At the PBEsol+DMFT level, a neutral Si-on-Mn antisite (Si_Mn) in orthorhombic manganese aluminum silicide (MnAlSi) [Pnma] (24 atoms/cell) shows a long-time d-shell moment in the paramagnet (maximum over sites) of 0.481 Bohr magnetons and a maximum instantaneous local moment of a d shell of 1.861 Bohr magnetons.